Calculated properties

Within r²SCAN on r²SCAN+rVV10 geometries, a polar o-phase (Pca21) HfO2 (111) film with 5 layers of metal ions and vacuum on both sides (polar along c, each face carrying 4 NH in place of 4 O per 45 Å²) (remark: not checked against measurements; sensitive to the arrangement of H) is found to have a vacuum level offset ΔE_vac (positive polar face minus negative polar face) of -1.62 eV.
Within LDA on r²SCAN+rVV10 geometries, a polar o-phase (Pca21) Hf0.5Zr0.5O2 (001) film with 6 layers of metal ions and vacuum on both sides (polar c axis, alternating Hf and Zr planes, 1 H2O adsorbed on each surface per 26 Å² cell, surfaces labeled by the as-cut polarization) (remark: not checked against measurements; the film left that phase as it relaxed, and what it became depends on the search; sensitive to the arrangement of H) is found to have a vacuum level offset ΔE_vac (positive polar face minus negative polar face) of 0.52 eV.
a polar o-phase (Pca21) ZrO2 (001) film with 6 layers of metal ions and vacuum on both sides (c as polar axis, positive polar surface functionalized with NH2⁻ and negative one with H⁺, areal density 1 per 27 Å² each) was studied in PBEsol on r²SCAN+rVV10 geometries (remark: not checked against measurements; sensitive to the arrangement of H), where its vacuum level offset ΔE_vac (positive polar face minus negative polar face) equals -1.31 eV.